Calculated properties

Si(100)-(2×1), with one H on each dimer atom, etch step (*Si)2(*SiH)SiH + NH3(g) → (*Si)(*SiH)SiH(NH2) + *SiH (NH3 breaking the Si-Si back bond), 1.18 nm² cell by transition-state theory on r2SCAN+rVV10 (remark: this method missed its lab check on barriers; a higher saddle may lie on the way) => log10 of the rate per vacant site in s⁻¹ for barrier crossing from the gas phase, 1 Torr and 25 °C -17.2, log10 of the rate per vacant site in s⁻¹ for barrier crossing from the gas phase, 1 Torr and 250 °C -8.9, log10 of the rate per vacant site in s⁻¹ for barrier crossing from the gas phase, 1 Torr and 600 °C -4.2, log10 of the kinetic constant in s⁻¹ for the adsorbed molecule passing over the barrier at 25 °C -11.3, log10 of the kinetic constant in s⁻¹ for the adsorbed molecule passing over the barrier at 250 °C -1.6
NH2/NH-terminated β-Si3N4(0001) (6.0 NH2/nm², 6.0 NH/nm²), etch step (*N)2(*NH)SiF + NH3(g) → (*N)2SiF(NH2)···*NH2 (NH3 adding across the Si-N back bond (to *NH)), 1.50 nm² supercell by transition-state theory on rev-vdW-DF2//r2SCAN+rVV10 (remark: r2SCAN+rVV10 missed its lab check on barriers; a higher saddle may lie on the way) => base-10 logarithm of the reaction rate in s⁻¹ per unoccupied site, starting from the gaseous reactant at 1 Torr and 25 °C -28.8, base-10 logarithm of the reaction rate in s⁻¹ per unoccupied site, starting from the gaseous reactant at 1 Torr and 250 °C -15.6, base-10 logarithm of the reaction rate in s⁻¹ per unoccupied site, starting from the gaseous reactant at 1 Torr and 600 °C -8.4, log base 10 of the per-second reaction rate constant of the adsorbed species at 25 °C -24.3, log base 10 of the per-second reaction rate constant of the adsorbed species at 250 °C -9.4, log base 10 of the per-second reaction rate constant of the adsorbed species at 600 °C -1.4
clean Si(001)-2×1, with one Sb atom in the nearest like top site that isn't bonded to the site, reaction SiH2Cl2(g) → SiHCl2* + H* (dissociative adsorption) at the two atoms of one dimer (bare Si and bare Si), 2.36 nm² cell by transition-state theory on RPBE//r2SCAN+rVV10 (remark: r2SCAN+rVV10 missed its lab check on barriers) => log₁₀ of the rate of crossing the barrier from the gas, per free site, in s⁻¹, at p = 1 Torr and T = 400 °C -2.3, log₁₀ of the rate of crossing the barrier from the gas, per free site, in s⁻¹, at p = 1 Torr and T = 600 °C -1.4, log₁₀ of the rate of crossing the barrier from the gas, per free site, in s⁻¹, at p = 1 Torr and T = 800 °C -0.8, log₁₀ of the rate of crossing the barrier from the gas, per free site, in s⁻¹, at p = 1 Torr and T = 1000 °C -0.4
α-cristobalite SiO2(101) with 4.9 single silanols per nm², etch step (*O)Si(OH)3 + H2O(g) → *OH + Si(OH)4(g) (H2O breaking the last Si-O back bond; once the site has reacted with 2 H2O), 1.63 nm² cell by transition-state theory on r2SCAN+rVV10 (remark: this method missed its lab check on barriers; a higher saddle may lie on the way) => base-10 logarithm of the reaction rate in s⁻¹ per unoccupied site, starting from the gaseous reactant at 1 Torr and 250 °C -6.7, base-10 logarithm of the reaction rate in s⁻¹ per unoccupied site, starting from the gaseous reactant at 1 Torr and 600 °C -3.2, log base 10 of the per-second reaction rate constant of the adsorbed species at 25 °C -14.2, log base 10 of the per-second reaction rate constant of the adsorbed species at 250 °C -2.6, log base 10 of the per-second reaction rate constant of the adsorbed species at 600 °C 3.7